First-principles data

crystal  symmetry  system  method  net spin magnetisation per cell [μ_B]  largest single-site spin moment (m_max) [μ_B]
ScLaSi₂O₇  C2, monoclinic  N_{O} (site 3 of 4), 4.76% N  r²SCAN  1  0.573